With PBEsol, we obtain for GaInPSb (space group R3m, No. 160) (under uniaxial strain of -0.8% in the [0001] direction) an E(ε) − E(0) of 0.587 meV/atom and a σ_uniaxial (tensile > 0) of -0.832 GPa.
With LDA, we obtain for Ga3AlSb4 (space group P-4m2, No. 115) (remark: without LO-TO splitting) a highest optical phonon frequency at Γ of 338 cm-1.
Calculations on HfSnO4 (space group Pmmm, No. 47) with PBEsol yield a mean atomic volume of 12.3 Å³ per atom.
With r2SCAN, we obtain for beta-Sn (space group I41/amd) a ρλ figure of merit for basal-plane transport of 8.251 10⁻¹⁶ Ω m² and a bulk resistivity × MFP, c direction of 9.641 10⁻¹⁶ Ω m².
Calculations on a sheet of ZrS2 with PBE yield a calculated min. direct gap of 1.683 eV.
Calculations on Hf3ZrSi4S4 (space group I4mm, No. 107) (-0.8% biaxial strain parallel to (100)) with PBEsol yield a calculated band gap Eg of 0.00 eV.
With PBE, we obtain for Ho2Pr2Co2As5 (space group P-3m1, No. 164) a heat of formation of -1.09 eV atom⁻¹.
With MACE-MPA-0+D3(BJ) (machine-learned potential), we obtain for ZrSiO4 (space group F-43m, No. 216) a G_VRH of 14.62 GPa, an E_Hill of 41.81 GPa, an elastic modulus C11 of 112.8 GPa, an elastic modulus C12 of 93.36 GPa, an elastic modulus C44 of 19.24 GPa and a νH of 0.430. Experiment gives ZrSiO4 (phase not stated) a shear modulus of 109 GPa (isotropic average). Experiment gives ZrSiO4 (zircon, I41/amd) a Young's modulus of 165 GPa (ceramic, 298 K) and a Poisson's ratio of 0.25 (298 K).
With PW91, we obtain for cubic perovskite CaHfO3 (space group Pm-3m) (remark: doubtful: it includes the strain energy of another functional's geometry) a heat of formation of -3.23 eV atom⁻¹. Experimentally, CaHfO3 (Pnma) has a formation enthalpy of -425.1 kcal/mol (298 K).
With PBEsol, we obtain for IrNi3Ge2Si2 (space group Pm, No. 6) a N(E) within ~0.2 eV of EF of 0.278 states/eV per atom.
With PBE, we obtain for Mg3ZnO4 (space group Cmmm, No. 65) (-1.2% biaxial strain parallel to (001)) a mean atomic volume of 9.6 Å³ per atom.
Calculations on MnS (space group Cmc2_1, No. 36) (under uniaxial strain of -1.5% in the [100] direction) with LDA yield a largest local spin magnetic moment μ_spin of 3.691 μB. In experiments on unstrained MnS (α, Fm-3m), the ordered moment is 5 μB (for Mn, 4.2 K).